First-principles data

Calculations on the electron-induced dipolar dissociation of gaseous POBr into O⁻ and PBr⁺ with B2GP-PLYP-D3(BJ)//ωB97X-D3(BJ) (remark: not checked against measurements) yield a thermochemical threshold E<sub>th</sub>(0 K) of 13.92 eV. Calculations on the (H<sub>i</sub>–Sn<sub>Ge</sub>) defect complex in diamond-cubic Ge in No. 227 (total spin moment of 1 μB in the 0 charge state and 0 μB in the -1 charge state) with HSE06 + one-dimensional multiphonon theory (remark: one charge is never the lowest (negative U); other routes probably dominate; such values missed their lab check badly, and real capture can be far faster) yield a direct multiphonon electron capture cross-section at room temperature, charge state 0 of 1.5e-21 cm², a direct multiphonon electron capture cross-section at 450 K, charge state 0 of 9e-20 cm², a nonradiative electron capture coefficient at room temperature, direct multiphonon emission, for a center initially in charge state 0 of 3.9e-14 cm³/s and an apparent activation energy for thermally activated electron capture, from σ<sub>n</sub>(T) near 300 K, capture at charge 0 of 0.29 eV.